- hydroxylated monoclinic ZrO2(-111) surface (4.5 bridging OH/nm²), surface Zr atom (bonded to 6 O, and to I of the adsorbate; 1.8 Å below the adsorbate-free surface's top heavy atom; one of 2 alike) beside reacted SiH2I2 (split into SiH2 (on O and Zr), I (on Zr) and I (with no bond to the surface)), coverage 0.75 per nm²: PBEsol ΔSCF on r2SCAN+rVV10 geometries (remark: its lab check passed, but had no case like this; its calibration, in a metal, may not carry over; other products may be lower; less sure for a transition metal in a compound) E_B(Zr 3d5/2) (adsorbate-free surface E_vac = 0, calibrated to one experimental line) 185.95 eV